With DFT (r2SCAN), we obtain for tetragonal Ga2Au2Eu in I4/mmm a volumetric mass density of 10.95 g cm⁻³, an energy relative to competing phases of 36 meV per atom, a cohesive energy per atom of 3.57 eV/atom and a Fermi-level density of states of 0.62 per eV per atom.

Calculations on cubic Ca3AsN in Pm-3m with DFT (r2SCAN) yield a net magnetic moment μ of 0.0 μB per atom.

With DFT (r2SCAN), we obtain for rhombohedral KNi2P2O8 in R-3 a volume per atom of 13 Å³/atom.

With r²SCAN+U, we obtain for monoclinic CrYCaO4 in Pc a volume per atom of 12 Å³/atom.